Calculated properties

With PBEsol, we obtain for TiAlCu2 [P4mm, tetragonal] a formation energy of -0.21 eV per atom.

With PBEsol, we obtain for Ga2NP [R3m] a formation energy of -0.24 eV per atom.

With WC, we obtain for MgZn2S3 [I-4m2] a formation energy of -1.03 eV per atom.

Calculations on HfZrCSi [P4/mmm, tetragonal] with PBEsol yield a formation energy of -0.44 eV per atom.